According to HSE06, the point defect Au_Ag in BaAg₂Al in P6₃/mmc (substitution level 1/16) has a density of states within about 0.4 eV of the Fermi energy of 0.463 states/eV per atom.
At the PBEsol level, a neutral Sc interstitial in Sc3InO2 in Pmmn (24-atom cell) shows a density of states within about 0.4 eV of the Fermi energy of 0.586 states/eV per atom.
According to PBEsol, S substituting for P in BaMnFeP2 in I-4m2 (1 in 10) has a density of states within about 0.4 eV of the Fermi energy of 0.878 states/eV per atom, a spin polarisation of the electronic states near the Fermi level of -18.85 % and a largest atomic spin magnetic moment of 0.679 μ_B.
According to r2SCAN+SOC, the point defect V_Cu⁰ (site 2 of 5) in Y₂Cu₇Al in P4̄m2 (supercell size: 40 atoms) has a density of states within about 0.4 eV of the Fermi energy of 0.497 states/eV per atom.
According to HSE06, Ti substituting for Al in B2 PdAl in Pm-3m (1 in 16) has a density of states within about 0.4 eV of the Fermi energy of 0.328 states/eV per atom.
At the HSE06 level, the point defect Zr_Rh⁰ in MgZrRuRh in P4mm (supercell size: 32 atoms) shows a density of states within about 0.4 eV of the Fermi energy of 0.335 states/eV per atom.
According to PBEsol, the point defect Ga_Zn in YSc₂Zn in P4/mmm (substitution level 1/8) has a density of states within about 0.4 eV of the Fermi energy of 1.241 states/eV per atom.
According to LDA, the point defect Fe_Cu in orthorhombic SrCuO₂ (substitution level 1/8) has a density of states within about 0.4 eV of the Fermi energy of 0.231 states/eV per atom, a spin polarisation of the electronic states near the Fermi level of -15.98 %, a total spin moment per cell of 2.804 μ_B and a largest atomic spin magnetic moment of 2.631 μ_B.
According to rVV10, the point defect Bi_Sn in SnSbAs₂ in R3m (25% Bi-doped) has a density of states within about 0.4 eV of the Fermi energy of 0.418 states/eV per atom.
At the PBEsol level, Pd₇Ni₅ in C2/m shows a density of states within about 0.4 eV of the Fermi energy of 1.466 states/eV per atom, a spin polarisation of the electronic states near the Fermi level of -54.17 % and a largest atomic spin magnetic moment of 0.855 μ_B.
According to HSE06, the point defect Zn_As in Cu₃AsS₄ in I4̄2m (substitution level 1/5) has a density of states within about 0.4 eV of the Fermi energy of 0.316 states/eV per atom.
At the r2SCAN level, the point defect V_Tl⁰ in TlPdF₃ in Pm3̄m (supercell size: 40 atoms) shows a density of states within about 0.4 eV of the Fermi energy of 0.267 states/eV per atom.